DFT results

Within DFT (LDA), Nb2Cr2CN in P4mm is found to have an average volume per atom of 11 Å3/atom.
Ba$_{2}$ZrHfO$_{6}$ in Fm$\bar{3}$m was studied in DFT-PBEsol, where its average volume per atom equals 14 Å3/atom.